At the LAK on r2SCAN geometries level, an H atom (neighbours In at 1.73 Å (which has 4 O); nearest O at 2.83 and 2.94 Å) at interstitial H (charge -1; as H on metal; nearest metals In at 1.7 Å, Ga at 3.1 Å, Ga at 3.5 Å, Zn at 3.7 Å and Ga at 3.7 Å) in InGaZnO₄ in a low-density amorphous state at 5.24 g/cm³ (remark: such values missed their lab check, which had only other elements; a learned potential made the glass; usually not the lowest form at this charge) shows a ²H quadrupolar coupling constant (C_Q) of 0.061 MHz and an EFG asymmetry parameter η of 0.08.